compound; space group; system; experiment; functional; remark; result
MoSeS (molybdenum sulfide selenide); P-3m1, no. 164; temperature: 300; -; r2SCAN+rVV10; -; κ_L along c at 300 K (r2SCAN-BTE) 1.11 W m-1 K-1
CdZnAs4; Pc; -; -; r2SCAN; -; compression modulus 55 GPa
B3RhV; Cmcm, no. 63; start: r²SCAN; -; G₀W₀@r2SCAN; -; "quasiparticle residue Z_F at the Fermi surface in G₀W₀ starting from r2SCAN 0.68; G0W0 band narrowing at the Fermi level (r2SCAN starting point) 9 %; occupied quasiparticle bandwidth from one-shot GW on r2SCAN 14.88 eV"
ScAlO3; P63cm; -; -; HSE06; -; formation energy from the elements -3.4 eV atom⁻¹
CaN5OTa3; P1, no. 1; -; -; r2SCAN; -; "modulus of rigidity (G) 95 GPa; Young's modulus E 246 GPa"
Hf2N4Si; Fd-3m, no. 227; -; -; r2SCAN; -; formation energy from the elements -1.4 eV atom⁻¹
BeGeLi2S4; Pna21, no. 33; -; -; HSE06; -; theoretical bandgap 3.7 eV
Hf2KS6Sb; C2/m, no. 12; -; -; r2SCAN+rVV10; -; compression modulus 29 GPa
Li5O16Ti8; R-3m, no. 166; -; -; r2SCAN; -; reflectivity difference ΔR between polarisations at λ = 555 nm 1 points
Mg3Nb6O11; P-3m1, no. 164; -; -; r2SCAN; -; "modulus of rigidity (G) 95 GPa; Young's modulus E 246 GPa"
Ag3Au3Ge10P12; R3m, no. 160; -; -; r2SCAN+rVV10; -; "calculated density 6.02 g/cm3; energy above the lowest-energy combination of other phases 128 meV per atom; atomization energy per atom 3.67 eV atom⁻¹; total density of states (TDOS) at E_F 0.09 per eV per atom"
GeNNa; P63mc, no. 186; -; -; r2SCAN; -; "modulus of rigidity (G) 39 GPa; Young's modulus E 101 GPa"
Ge19In4K4; P-43n, no. 218; temperature: 300; -; r2SCAN; -; κ_L along c at 300 K (r2SCAN-BTE) 2.77 W m-1 K-1
β-tin; -; (301) surface; Sn (I41/amd): mean surface energy 0.685 J/m² (solid-vapour, at the melting point); r2SCAN; perhaps lowered by a distortion; γ_surf 0.5 J m⁻²
MoOs3Sc2; P-3m1, no. 164; -; -; r2SCAN+rVV10; -; "modulus of rigidity (G) 121 GPa; Young's modulus E 310 GPa"
As2SSe2; R-3m, no. 166; (0001) surface; -; r2SCAN+rVV10; -; γ_surf 0.2 J m⁻²
Sr2CaTi3Pd6Sb6; P3m1; -; -; r2SCAN; -; V/N 23 Å^3/atom
BaCdSb2Zn; Pnma, no. 62; temperature: 600, bands: hse06, carriers: electrons, doping: 19; -; strained cells' levels (r2SCAN, without spin-orbit coupling); -; electron deformation potential 3.3 eV
AsGd2O2; P-1, no. 2; -; -; r2SCAN; -; "highest magnetic moment on any atom 6.84 μB; J_s 0.00 T; min(E_non-FM) − E_FM -7 meV per magnetic atom"
NO5Ta2Y; Pc, no. 7; -; -; r2SCAN; -; V/N 12 Å^3/atom
Br3CdITeZn2; Imm2, no. 44; -; -; r2SCAN with the gap of HSE06, with independent particles; -; "k_film(193 nm) 1.22; optical constant n of the film at a wavelength of 193 nm 2.21"
CuGePd; P-62m, no. 189; -; -; r2SCAN; -; "E_p,mid/E_p,max of the three principal plasma energies 1; solar absorptivity of a planar surface 36 %; visible light transmittance of a film 10 nm thick 38 %; plasmonic FOM (−Re ε/Im ε) at 633 nm 0.54; R at 633 nm 60 %; reflectivity difference ΔR between polarisations at λ = 633 nm 1 points"
MgCdSb4; F222; -; -; r2SCAN+rVV10; -; "modulus of rigidity (G) 15 GPa; Young's modulus E 39 GPa"
AgTe3; I4/mmm, no. 139; -; -; r2SCAN; -; compression modulus 50 GPa
CuO6Y3; P-1, no. 2; (1-10) surface; -; r2SCAN+U; -; γ_surf 1.0 J m⁻²
AlC3NSi3; R3m, no. 160; start: r²SCAN; -; GW (G₀W₀@r2SCAN); -; theoretical bandgap 2.6 eV
WSi2 (tungsten disilicide); C222, no. 21; temperature: 600, bands: hse06, doping: 20; -; r2SCAN's bands fitted to HSE06's (with spin-orbit coupling); -; HSE06+SOC band gap of the bands used (negative for band overlap) -0.16 eV
LaY3Rh3PtSbTe3; Amm2; -; -; r2SCAN; -; "modulus of rigidity (G) 43 GPa; Young's modulus E 113 GPa"
Fe4ZnZr; F-43m, no. 216; -; -; r2SCAN; -; magnetic moment 1.4 μB/atom
AgCs2SbTe4; Fddd, no. 70; -; -; HSE06; -; "theoretical minimum direct band gap 0.88 eV; theoretical SOC-corrected band gap 0.69 eV"
Ga4In2Li; Fmmm, no. 69; -; -; r2SCAN; -; "energy width of the hyperbolic regime 0.00 eV; CIELAB chroma 2; CIELAB L* 88; a* (redness/greenness) 0.00; CIE 1976 colour parameter b* -2; smallest eigenvalue of the plasma frequency tensor 4.74 eV"
O12Te3W; R-3, no. 148; -; -; r2SCAN; -; "modulus of rigidity (G) 114 GPa; Young's modulus E 248 GPa"